Simulation summary

At the PET-OMAD-S (machine-learned potential) level, Ag$_{12}$Sn$_2$BiSb [I4/mmm, No. 139] shows a G$_H$ of 24.95 GPa, a Young's modulus (Voigt–Reuss–Hill average) of 68.56 GPa, a largest normal-mode wavenumber at the simulation cell's Brillouin-zone center of 152.2 cm^-1, a formation energy referenced to the P4/mmm phases of Ag$_6$SnSb and Ag$_6$SnBi of 1.381 meV atom⁻¹, a Poisson's ratio (Voigt–Reuss–Hill average) of 0.374 and a speed of sound (longitudinal, polycrystalline) of 3.454 km s⁻¹.
At the PET-MAD-S 1.6 (machine-learned potential) level, BaTa$_2$Se$_3$S$_3$ [Cm, No. 8] shows a G$_H$ of 15.40 GPa, a Young's modulus (Voigt–Reuss–Hill average) of 40.84 GPa, a largest normal-mode wavenumber at the simulation cell's Brillouin-zone center of 399.3 cm^-1, a Poisson's ratio (Voigt–Reuss–Hill average) of 0.326, a speed of sound (longitudinal, polycrystalline) of 3.311 km s⁻¹ and a transverse sound velocity v$_t$ of the polycrystalline aggregate of 1.683 km s⁻¹.
At the PET-OMAD-S (machine-learned potential) level, Zr$_6$InC [R$\bar{3}$, No. 148] shows a G$_H$ of 49.75 GPa, a Young's modulus (Voigt–Reuss–Hill average) of 128.5 GPa, a second-order elastic constant C$_{11}$ of 169.7 GPa, a second-order elastic constant C$_{12}$ of 71.41 GPa, a second-order elastic constant C$_{13}$ of 67.01 GPa and a second-order elastic constant C$_{33}$ of 176.0 GPa.
At the MACE-MPA-0 (machine-learned potential) level, Mn3CuFe6Al6 [C2] shows a G$_H$ of 63.92 GPa, a Young's modulus (Voigt–Reuss–Hill average) of 163.5 GPa, a largest normal-mode wavenumber at the simulation cell's Brillouin-zone center of 360.8 cm^-1, a formation energy referenced to the Immm phases of Mn$_2$Fe$_3$Al$_3$ and Cu$_2$Fe$_3$Al$_3$ of 19.71 meV atom⁻¹, a Poisson's ratio (Voigt–Reuss–Hill average) of 0.279 and a speed of sound (longitudinal, polycrystalline) of 5.741 km s⁻¹.
At the PET-OMat-S (machine-learned potential) level, SnSi$_3$Ge$_4$C$_8$ [Fmm2, No. 42] shows a G$_H$ of 144.2 GPa, a Young's modulus (Voigt–Reuss–Hill average) of 337.8 GPa, a largest normal-mode wavenumber at the simulation cell's Brillouin-zone center of 799.5 cm^-1, a formation energy referenced to the P$\bar{4}$m2 phases of SiGeC$_2$ and SnGeC$_2$ of 14.01 meV atom⁻¹, a Poisson's ratio (Voigt–Reuss–Hill average) of 0.171 and a H$_V$ (empirical estimate) of 21.77 GPa.
According to PET-MAD-S 1.6 (machine-learned potential), HfTa$_3$V$_8$ [P3m1, No. 156] has a G$_H$ of 58.13 GPa, a Young's modulus (Voigt–Reuss–Hill average) of 154.6 GPa, a second-order elastic constant C$_{11}$ of 231.1 GPa, a second-order elastic constant C$_{12}$ of 112.8 GPa, a second-order elastic constant C$_{13}$ of 117.4 GPa and a second-order elastic constant C$_{33}$ of 208.1 GPa.
At the MACE-MPA-0 (machine-learned potential) level, Cu2Ni3Ge2 [R-3m] shows a G$_H$ of 41.28 GPa, a Young's modulus (Voigt–Reuss–Hill average) of 112.7 GPa, a second-order elastic constant C$_{11}$ of 251.2 GPa, a second-order elastic constant C$_{12}$ of 152.1 GPa, a second-order elastic constant C$_{13}$ of 72.43 GPa and a second-order elastic constant C$_{33}$ of 195.2 GPa.
According to PET-OMat-S (machine-learned potential), Ga$_4$Al$_2$PSb$_2$As$_3$ [P1, No. 1] has a G$_H$ of 35.51 GPa, a Young's modulus (Voigt–Reuss–Hill average) of 88.01 GPa, a largest normal-mode wavenumber at the simulation cell's Brillouin-zone center of 350.9 cm^-1, a formation energy referenced to the R3 phases of Ga$_4$Al$_2$PAs$_5$ and Ga$_4$Al$_2$PSb$_5$ of 11.62 meV atom⁻¹, a Poisson's ratio (Voigt–Reuss–Hill average) of 0.239 and a H$_V$ (empirical estimate) of 5.362 GPa.
According to MACE-MPA-0 (machine-learned potential), Ba2PI [R-3m] has a G$_H$ of 11.97 GPa, a Young's modulus (Voigt–Reuss–Hill average) of 29.62 GPa, a second-order elastic constant C$_{11}$ of 43.45 GPa, a second-order elastic constant C$_{12}$ of 13.81 GPa, a second-order elastic constant C$_{13}$ of 11.87 GPa and a second-order elastic constant C$_{33}$ of 20.06 GPa.
According to SevenNet-0 (machine-learned potential), La$_4$AlInO [I4mm, No. 107] has a G$_H$ of 10.21 GPa, a Young's modulus (Voigt–Reuss–Hill average) of 28.78 GPa, a largest normal-mode wavenumber at the simulation cell's Brillouin-zone center of 214.7 cm^-1, a formation energy referenced to the I4/mmm phases of La$_4$Al$_2$O and La$_4$In$_2$O of -10.84 meV atom⁻¹, a Poisson's ratio (Voigt–Reuss–Hill average) of 0.409 and a speed of sound (longitudinal, polycrystalline) of 3.416 km s⁻¹.
According to MACE-MPA-0 (machine-learned potential), Mg$_2$Sc$_6$N [Fm$\bar{3}$m, No. 225] has a G$_H$ of 26.02 GPa, a Young's modulus (Voigt–Reuss–Hill average) of 68.74 GPa, a second-order elastic constant C$_{11}$ of 75.18 GPa, a second-order elastic constant C$_{12}$ of 58.47 GPa, a second-order elastic constant C$_{44}$ of 52.99 GPa and a Poisson's ratio (Voigt–Reuss–Hill average) of 0.321.
At the MACE-MPA-0 (machine-learned potential) level, YSc$_2$GaO [Cmcm, No. 63] shows a G$_H$ of 54.55 GPa, a Young's modulus (Voigt–Reuss–Hill average) of 136.6 GPa, a largest normal-mode wavenumber at the simulation cell's Brillouin-zone center of 362.9 cm^-1, a formation energy referenced to the Cmcm phases of Y$_3$GaO and Sc$_3$GaO of 40.77 meV atom⁻¹, a Poisson's ratio (Voigt–Reuss–Hill average) of 0.252 and a speed of sound (longitudinal, polycrystalline) of 5.852 km s⁻¹.
According to PET-OMat-S+D3(BJ) (machine-learned potential), Sc2VAsO8 [I-4m2] has a G$_H$ of 57.80 GPa, a Young's modulus (Voigt–Reuss–Hill average) of 154.0 GPa, a second-order elastic constant C$_{11}$ of 257.1 GPa, a second-order elastic constant C$_{12}$ of 68.00 GPa, a second-order elastic constant C$_{13}$ of 106.7 GPa and a second-order elastic constant C$_{33}$ of 318.0 GPa.
According to GGA-PBEsol, K$_3$Na$_3$Bi$_2$ [P3m1, No. 156] has a G$_H$ of 8.20 GPa, a Young's modulus (Voigt–Reuss–Hill average) of 20.68 GPa, a second-order elastic constant C$_{11}$ of 29.03 GPa, a second-order elastic constant C$_{12}$ of 10.49 GPa, a second-order elastic constant C$_{13}$ of 6.15 GPa and a second-order elastic constant C$_{33}$ of 26.71 GPa.
At the MACE-MPA-0 (machine-learned potential) level, RuCoNi [C2/m, No. 12] shows a G$_H$ of 121.3 GPa, a Young's modulus (Voigt–Reuss–Hill average) of 309.5 GPa, a Poisson's ratio (Voigt–Reuss–Hill average) of 0.276, a speed of sound (longitudinal, polycrystalline) of 6.244 km s⁻¹, a transverse sound velocity v$_t$ of the polycrystalline aggregate of 3.473 km s⁻¹ and a θ$_D$ from elastic constants of 502.4 K.
According to PET-OMAD-S+D3(BJ) (machine-learned potential), Sn$_4$Si$_4$CGe$_7$ [Cm, No. 8] has a G$_H$ of 34.66 GPa, a Young's modulus (Voigt–Reuss–Hill average) of 89.20 GPa, a Poisson's ratio (Voigt–Reuss–Hill average) of 0.287 and a H$_V$ (empirical estimate) of 5.233 GPa.